Computed values

| Compound | Space group | System | Method | Effective mass of electrons [m_0] |
|---|---|---|---|---|
| C$_{28}$H$_{24}$N$_2$O$_4$S$_4$ | P$\bar{1}$, no. 2 | at 2 GPa | HSE06+D3(BJ) | 1.57 |
| SrLi2S2 | I41/amd | - | r²SCAN | 0.54 |
| ordered ZnS$_{0.75}$Te$_{0.25}$ | Pm, no. 6 | - | GGA-PBEsol | 0.16 |
| Ti$_2$SrBaO$_6$ | R3m, no. 160 | - | GGA-PBEsol | 0.76 |